Q: What does r2SCAN give for Pb4Ga4GeS12 (P-421c)?
A: The average Bader charge of Pb is 1.13 e, the average Bader charge of Ga is 1.30 e, the average Bader charge of Ge is 1.43 e and the average Bader charge of S is -0.93 e.

Task: estimate the r2SCAN result for Ni2RuPtAl4 (R-3m).
Answer: average Bader charge of Ni -1.01 e, average Bader charge of Ru -3.03 e, average Bader charge of Pt -3.05 e and average Bader charge of Al 2.03 e

Task: estimate the r2SCAN result for hafnium disilicide (Fddd).
Answer: average Bader charge of Hf 1.39 e and average Bader charge of Si -0.69 e

Task: estimate the r2SCAN+rVV10 result for Tl3Ce2CrSe6 (C2/m).
Answer: average Bader charge of Tl 0.54 e, average Bader charge of Ce 1.79 e, average Bader charge of Cr 1.28 e and average Bader charge of Se -1.08 e

Q: What does r2SCAN give for NbW3Mo8 (Cmmm)?
A: The average Bader charge of Nb is 0.68 e, the average Bader charge of W is -0.10 e and the average Bader charge of Mo is -0.05 e.

Q: What does r2SCAN give for Ni9S8 (C222)?
A: The average Bader charge of Ni is 0.53 e and the average Bader charge of S is -0.60 e.

Task: estimate the r2SCAN result for Sr2Pd5Sn3 (Ibam).
Answer: average Bader charge of Sr 1.44 e, average Bader charge of Pd -0.73 e and average Bader charge of Sn 0.26 e

Task: estimate the r2SCAN result for Mg6ZnGa5 (Cmmm).
Answer: average Bader charge of Mg 1.52 e, average Bader charge of Zn -1.28 e and average Bader charge of Ga -1.56 e